At the r2SCAN meta-GGA level, Ta2Os3In [P-3m1] shows a rigidity modulus of 51 GPa and a Young modulus of 144 GPa.
According to r2SCAN+U, Bi2Mo2O7 [Cc, No. 9] has a rigidity modulus of 61 GPa and a Young modulus of 154 GPa.
At the r2SCAN meta-GGA level, Ti4BN2 [Cmcm] shows a rigidity modulus of 147 GPa and a Young modulus of 365 GPa.
At the r2SCAN+U level, CrOsO4 [I4_1md, No. 109] shows a rigidity modulus of 90 GPa and a Young modulus of 239 GPa.